According to HSE06, the (11-20) face of rhombohedral KBrF₆ (R-3m) (3.8 Å thin film) has a computed electronic band gap of 5.30 eV. According to SevenNet-l3i5 (machine-learned potential), monoclinic CuI₂Cl (P2₁/m) has a volume per atom of 32.6 Å3/atom. At the HSE06 level, BaIrPtS5O (P1) shows a computed electronic band gap of 0.44 eV. According to r²SCAN+rVV10, the (100) face of monoclinic intermetallic Ca₄PdIn (C2/c) (8.5 Å thin film) (remark: doubtful: it includes the strain energy of another functional's geometry) has a surface energy γ of 0.70 J/m^2. At the HISS level, a freestanding sheet of triclinic CrGe₂F₆ (P-1) (number of layers: 1) shows a largest local spin magnetic moment μ_spin of 3.365 Bohr magnetons. According to HSE12s, carbon-site nitrogen (N_{C}) (site 5 of 7) in rhombohedral titanium tantalum niobium carbide Ti₃TaNb₃C₇ (R3m) (dopant: N, 14.3%) has a density of states within about 0.4 eV of the Fermi energy of 0.246 states/eV per atom. In the lab, undoped BP (zinc blende, F-43m) shows a band gap of 2.0 eV. According to AM05, boron-site tin (Sn_{B}) in wurtzite BP (dopant: Sn, 6.25%) has a computed largest energy gap near the Fermi level of 0.658 eV and a computed occupied-unoccupied gap of 0.000 eV. According to PET-MAD-S 1.6 (machine-learned potential), BaSrSn2F12 (R-3m) has a Voigt–Reuss–Hill shear modulus of 20.48 GPa, a polycrystalline Young's modulus (Hill) of 55.10 GPa, a C11 of 86.68 GPa, a C12 of 54.99 GPa, a C13 of 32.58 GPa and a C33 of 121.7 GPa. According to PBEsol, the (101) face of tetragonal lutetium molybdenum oxide Lu₂MoO₆ (I-42m) (15.4 Å thin film) has an electron affinity χ of 3.46 eV. According to PET-OMAD-S (machine-learned potential), AgCu3 (P4/nmm) has a Voigt–Reuss–Hill shear modulus of 32.12 GPa, a polycrystalline Young's modulus (Hill) of 89.53 GPa, a C11 of 184.5 GPa, a C12 of 102.5 GPa, a C13 of 137.8 GPa and a C33 of 141.9 GPa. At the PET-MAD-S 1.6 (machine-learned potential) level, monoclinic La₂C₂N₄ClF (Pm) (remark: doubtful: the cell and its end members may not have kept one structure) shows a formation energy referenced to the P21/m phases of LaCN₂F and LaCN₂Cl of 38.17 meV per atom. According to r²SCAN, Hg3SSe2 (Cmc21) has a Voigt–Reuss–Hill shear modulus of 13.57 GPa, a polycrystalline Young's modulus (Hill) of 37.44 GPa, a Voigt-Reuss-Hill Poisson ratio ν_VRH of 0.380, a v_L (polycrystal) of 3.017 km s⁻¹, a v_t (polycrystal) of 1.328 km s⁻¹ and a θ_D from the mean sound velocity of 146.2 K. According to HSE12s, the (101) surface of TaPd5Al4 (P4/mmm) (8.7 Å film) (remark: doubtful: it includes the strain energy of another functional's geometry) has a surface energy γ of 1.90 J/m^2. At the r²SCAN level, a neutral Si vacancy (site 2 of 6) in Si6CGe5 (Pm) (24-atom cell) shows a density of states within about 0.4 eV of the Fermi energy of 0.165 states/eV per atom. At the r²SCAN level, the neutral potassium vacancy (V_{K}) (site 2 of 2) in trigonal potassium hafnium oxide K₄Hf₅O₁₂ (P-3m1) (calculated in a cell of 42 atoms) (remark: doubtful: the moment doesn't fit the electron count, so bands are partly filled on this k-mesh) shows a total spin magnetic moment of the cell of 0.876 Bohr magnetons and a largest local spin magnetic moment μ_spin of 0.235 Bohr magnetons. According to r²SCAN, the neutral palladium vacancy (V_{Pd}) (next to 8 Cu and 4 Pd) in orthorhombic intermetallic Pd₃Cu₅ (Cmmm) (calculated in a cell of 32 atoms) has an average displacement of first-nearest-neighbor atoms away from the defect site of -0.062 Å and a maximum change in position of a host atom of 0.109 Å.